DFT results

r²SCAN run on Σ7(321)[-111] symmetric tilt GB of CsCl-type RuAl with Ti replacing Ru, solute coverage 1.0 atoms/nm² finished: nearest-neighbour Ti–Ru spacing (minimum) = 2.42 Å, nearest-neighbour Ti–Al spacing (minimum) = 2.67 Å, Bader partial charge on the Ti solute = 1.27 e, expansion normal to the boundary relative to the clean boundary = 0.01 Å